{"formula": "Ru7W", "sg": "P-6m2, #187", "case": "(0001) surface plane", "xc": "r2SCAN", "surface energy per unit area [J/m2]": 2.78}
{"formula": "InPd2Ni2La5", "sg": "P2/m, #10", "xc": "r2SCAN", "density [g/cm^3]": 7.52, "signed distance to the hull of all other phases (positive above) [meV/atom]": 38, "cohesive energy (E_coh) [eV per atom]": 4.50, "N(EF) [per eV per atom]": 0.81}
{"formula": "TaPrO4", "sg": "P21/c, #14", "xc": "HSE06", "remark": "4f levels left out", "calculated band gap [eV]": 5.17}
{"formula": "TcSn16Zr7O48", "sg": "P-31m, #162", "xc": "r2SCAN", "shear modulus μ [GPa]": 102, "modulus of elasticity [GPa]": 263}
{"formula": "α-CuV2O6", "sg": "P-1", "xc": "r2SCAN+U+rVV10", "B0 [GPa]": 97}
{"formula": "Ta8N13", "sg": "C2/m", "xc": "r2SCAN", "calculated band gap [eV]": 0.00}
{"formula": "RhBiSe", "sg": "P213, #198", "case": "(100) surface plane", "xc": "RPBE", "H adsorption energy (RPBE) [eV]": 0.01}
{"formula": "SrLaAlGeO6", "sg": "R3", "case": "interstitial Cu", "xc": "the study of a defect (r2SCAN, against HSE06's band edges)", "E_form (mid-gap Fermi level, growth conditions favoring the defect) [eV]": 5.41, "copper interstitial defect formation energy relative to the pure element, with the Fermi level at midgap [eV]": 5.41}
{"formula": "GaInCs2F6", "sg": "R-3m, #166", "xc": "r2SCAN", "net magnetic moment μ [Bohr magnetons per atom]": 0.00}
{"formula": "Ga2Ag2Te3Se", "sg": "C2, #5", "xc": "DD-r2SCANH with spin-orbit coupling", "lowest direct band-to-band transition energy minus band gap in DD-r2SCANH [eV]": 0.00}
{"formula": "V3MgO4", "sg": "I4/mmm, #139", "case": "neutral missing vanadium atom", "xc": "r2SCAN+U", "net moment change per monovacancy (ΔM_vac) [μ_B]": 2.03}
{"formula": "Al4RuCo3", "sg": "R-3m, #166", "xc": "r2SCAN, from the Fermi surface", "average plasma frequency [eV]": 4.43}